LaGaO3(120) covered by Au(111) by r²SCAN+rVV10 → separation between the metal and substrate slabs 2.08 Å
KTaO3(110) covered by Mo(110) by r²SCAN+rVV10 → separation between the metal and substrate slabs 1.38 Å
LiYF4(101) covered by Sn(100) by r²SCAN+rVV10 → separation between the metal and substrate slabs 2.56 Å
CoSi(001) covered by Ir(001) by r²SCAN+rVV10 → separation between the metal and substrate slabs 1.67 Å
Hf-terminated SrHfO3(010) covered by Li(110) by r²SCAN+rVV10 → separation between the metal and substrate slabs 1.69 Å
SnO2-terminated BaSnO3(001) covered by Ag(001) by r²SCAN+rVV10 → separation between the metal and substrate slabs 2.27 Å
CoAl(110) on LaAlO3(10−10) (rhombohedral perovskite structure) by r²SCAN+rVV10 → separation between the metal and substrate slabs 1.81 Å
LaPO4(010) covered by Ni(111) by r²SCAN+rVV10 → separation between the metal and substrate slabs 1.71 Å
YOF(0001) covered by Li(110) by r²SCAN+rVV10 → separation between the metal and substrate slabs 1.70 Å
rutile-structured SiO2(100) covered by Ru(0001) by r²SCAN+rVV10 → separation between the metal and substrate slabs 2.79 Å
α-silicon nitride-structured Si3N4(0001) covered by TiAl(101) by r²SCAN+rVV10 → separation between the metal and substrate slabs 1.49 Å
polar orthorhombic hafnia-structured HfO2(110) covered by Nb(110) by r²SCAN+rVV10 → separation between the metal and substrate slabs 1.51 Å